DFT results

When gaseous Si2HCl5⁻ (doublet, anion of: pentachlorodisilane) is calculated with ωB97X-D3(BJ), the Hirshfeld spin population on the SiH group is 0.35 and the Hirshfeld spin population on the Si atom that bears no H is 0.33.